Compound  Symmetry  Case  Theory  Remark  Result
Sc₂S₂Te  Immm  +3% biaxial strain in the (001) plane, other dimensions held  PET-MAD-S 1.6 (machine-learned potential)  -  energy relative to the unstrained structure 21.15 meV/atom; direction-averaged in-plane stress σip (positive for tension) 4.172 GPa
TaPt3  Pm-3m  -2% biaxial strain in the (110) plane  EAM (force field)  -  energy relative to the unstrained structure 7.169 meV/atom; direction-averaged in-plane stress σip (positive for tension) -3.357 GPa
Se  C2221  +1% uniaxial strain along [100]  r2SCAN+D3(BJ)  doubtful: it relaxed to a cell whose proportions differ from the given one's by over 8%  energy relative to the unstrained structure 0.003 meV/atom; axial stress under uniaxial loading (tensile positive) 0.368 GPa
Sr₆Pt₂Au  P3̄1m  +2.4% biaxial strain in the (0001) plane, other dimensions held  r²SCAN  -  energy relative to the unstrained structure 8.492 meV/atom; direction-averaged in-plane stress σip (positive for tension) 1.419 GPa
Co₃Pt  I4/mmm  -4.5% uniaxial strain along [001]  MACE-MPA-0 (machine-learned potential)  -  energy relative to the unstrained structure 17.45 meV/atom; axial stress under uniaxial loading (tensile positive) -9.116 GPa
In3GaSb4  I-42m  -1% uniaxial strain along [110]  MS1  -  energy relative to the unstrained structure 0.887 meV/atom; axial stress under uniaxial loading (tensile positive) -0.646 GPa
Y2Cr2C3  C2/m  -1% biaxial strain in the (001) plane  PET-OMat-S (machine-learned potential)  -  energy relative to the unstrained structure 1.950 meV/atom; direction-averaged in-plane stress σip (positive for tension) -2.449 GPa
Ba₂Zn₇Cd  P4̄m2  +1% uniaxial strain along [110]  SevenNet-0 (machine-learned potential)  -  energy relative to the unstrained structure 0.118 meV/atom; axial stress under uniaxial loading (tensile positive) 0.167 GPa
caesium iodate (CsIO₃)  R3m  -2.4% biaxial strain in the (0001) plane, other dimensions held  PET-OMat-S (machine-learned potential)  -  energy relative to the unstrained structure 4.224 meV/atom; direction-averaged in-plane stress σip (positive for tension) -1.377 GPa
Mo8Cr  I4/mmm  -2% biaxial strain in the (001) plane  r²SCAN  doubtful  energy relative to the unstrained structure 22.68 meV/atom
Ba3As2Sb  P-62m  -2.4% biaxial strain in the (10-10) plane  PET-OMat-S (machine-learned potential)  -  energy relative to the unstrained structure 5.926 meV/atom; direction-averaged in-plane stress σip (positive for tension) -1.081 GPa
In2BiSb  P21/m  +1.5% biaxial strain in the (100) plane  MACE-MPA-0 (machine-learned potential)  -  energy relative to the unstrained structure 2.138 meV/atom; direction-averaged in-plane stress σip (positive for tension) 0.740 GPa
YNiCu  Pmma  +1% biaxial strain in the (100) plane  SevenNet-0 (machine-learned potential)  doubtful: it relaxed to a cell whose proportions differ from the given one's by over 8%  energy relative to the unstrained structure 0.485 meV/atom; direction-averaged in-plane stress σip (positive for tension) 0.438 GPa
CrPt₅  Pm  -1.2% uniaxial strain along [010]  PET-OMat-S (machine-learned potential)  -  energy relative to the unstrained structure 1.461 meV/atom; axial stress under uniaxial loading (tensile positive) -2.587 GPa
Fe₄CoGa₅  P4/mmm  +2% biaxial strain in the (001) plane  SevenNet-l3i5 (machine-learned potential)  -  energy relative to the unstrained structure 2.552 meV/atom; direction-averaged in-plane stress σip (positive for tension) 1.603 GPa
LuScTa₂O₈  P2  -0.75% biaxial strain in the (100) plane  PBEsol  -  energy relative to the unstrained structure 0.897 meV/atom; direction-averaged in-plane stress σip (positive for tension) -1.358 GPa